NaTlV2O6 [#15]; DFT (r2SCAN); net magnetic moment: 0.00 μB per atom
Co [Fm-3m]; DFT-PBE; net magnetic moment: 1.70 μB per atom [experimental value: saturation moment per atom 1.7 μB (fcc, approximate value)]
perovskite RbMnF3 [#221]; DFT-PBEsol; net magnetic moment: 0.00 μB per atom
CoBr2, sheet, +3% biaxial strain in its plane; DFT-PBE; net magnetic moment: 1.00 μB per atom
CrVO3F2 [Cmcm]; PBE+U; net magnetic moment: 0.43 μB per atom
V2Mo2S5Se3 [P3m1]; PBE+D3(BJ); net magnetic moment: 0.13 μB per atom
MnFe4Ni11 [#8], +2.4% biaxial strain parallel to (010); DFT (r2SCAN); net magnetic moment: 1.46 μB per atom
FeAlF5 [Immm]; PBE+U; net magnetic moment: 0.57 μB per atom
VTe2, two-dimensional (2D) nanosheet; vdW-DF; net magnetic moment: 0.43 μB per atom
CsCoCl3 [#194], ferromagnetic; DFT-PBE; net magnetic moment: 0.60 μB per atom
Mn6Co2CN [#123], in the unit cell of Mn6Hg2CN; TPSS; net magnetic moment: 2.33 μB per atom
FeVS2Te2, two-dimensional (2D) nanosheet; DFT-PBE; net magnetic moment: 0.04 μB per atom
MnPTe3, two-dimensional (2D) nanosheet; hybrid DFT (HSE06); net magnetic moment: 0.20 μB per atom
MnPS3, two-dimensional (2D) nanosheet, strained +0.75% along both in-plane axes; DFT-PBE; net magnetic moment: 1.00 μB per atom
La2TiScO6 [#148]; DFT-PBE; net magnetic moment: 0.10 μB per atom
Rb2Cr2Sb2O7 [#12]; PBE+U; net magnetic moment: 0.00 μB per atom